Computed values

| formula | case | method | remark | result |
|---|---|---|---|---|
| bare Cu(111) | reaction C8H18O3P* → C8H17* + HO3P* at a full inhibitor layer of octylphosphonic acid (bound by OctPO3H2 → PC8H18O3* + ½ H2; 5.4 per nm²), 1.48 nm² cell | r²SCAN+rVV10 | this method missed its lab check on layers' densities and losses; other bonds change too; the products may lie far above their lowest places | reaction energy before product desorption 2.61 eV |
| wurtzite-structure (B4) CoO(0001) with 5.7 bridging OH per nm², standing in for the native oxide of cobalt | reaction O-H* + Hf(NMe2)4 → O-Hf(NMe2)3* + HNMe2 (Hf(NMe2)4 = tetrakis(dimethylamido)hafnium) at a full inhibitor layer of bis(dimethylamino)dimethylsilane (bound by SiMe2(NMe2)2 + H* → SiC4H12N* + C2H7N; 2.8 per nm²), less one molecule per cell,, 1.40 nm² cell | r²SCAN+rVV10 | not checked against measurements | ΔE_rxn (separated reactants → adsorbed products) -0.56 eV; ΔE_rxn (separated reactants → separated products) -0.55 eV |
| amorphous HfO2 with 6.7 OH per nm² | reaction OH* + OctSH → C8H17S* + H2O (OctSH = 1-octanethiol), 2.39 nm² cell | rev-vdW-DF2//r²SCAN+rVV10 | not checked against measurements; one patch of a glass that a learned potential made | ΔE_rxn (separated reactants → adsorbed products) -0.90 eV; ΔE_rxn (separated reactants → separated products) -0.06 eV; ΔE_rxn (separated reactants → separated products, surface annealed) -0.29 eV; product desorption energy 0.84 eV |
| pristine TiN(100) | reaction [C6H6N]* + SiH3(NSi2H6) → NSi2H6* + [C6H6N]SiH3* at a full inhibitor layer of aniline (bound by aniline → C6H6N* + ½ H2; 4.5 per nm²), less one molecule per cell,, 1.78 nm² cell | optB88-vdW//r²SCAN+rVV10 | not checked against measurements | ΔE_rxn (separated reactants → adsorbed products) -0.01 eV |
| bare cubic TaN(100), distorted | reaction C2H3O2* → CH3* + CO2 at a full inhibitor layer of acetic acid (bound by AcOH → C2H3O2* + ½ H2; 5.2 per nm²), 1.54 nm² cell | optB88-vdW//r²SCAN+rVV10 | r2SCAN+rVV10 missed its lab check on layers' densities and losses; the ideal slab's distortion is peculiar to this cell | reaction energy before product desorption 2.04 eV |
| bare W(110) | reaction [C6H6N]* + MoCp2H2 → H* + [C6H6N]MoH(C5H5)2* (MoCp2H2 = bis(cyclopentadienyl)dihydridomolybdenum) at a full inhibitor layer of aniline (bound by aniline → C6H6N* + ½ H2; 2.7 per nm²), 1.48 nm² cell | optB88-vdW//r²SCAN+rVV10 | not checked against measurements | ΔE_rxn (separated reactants → adsorbed products) -0.44 eV |
| pristine Si–Co–Si trilayer-terminated CoSi₂(111) | reaction MoCl5 → MoCl4* + Cl* at a full inhibitor layer of (dimethylamino)trimethylsilane (bound by SiMe3(NMe2) → SiC5H14N* + H*; 2.7 per nm²), less one molecule per cell,, 1.10 nm² cell | rev-vdW-DF2//r²SCAN+rVV10 | not checked against measurements | ΔE_rxn (separated reactants → adsorbed products) -2.25 eV |
| bare Mo(110) | reaction InCp → C5H4In* + H* (by C-H scission; InCp = (cyclopentadienyl)indium) at a full inhibitor layer of butanethiol (bound by BuSH → C4H9S* + ½ H2; 5.9 per nm²), 1.54 nm² cell | r²SCAN+rVV10 | not checked against measurements; the inhibitors move aside, over an unknown barrier | ΔE_rxn (separated reactants → adsorbed products) 1.04 eV |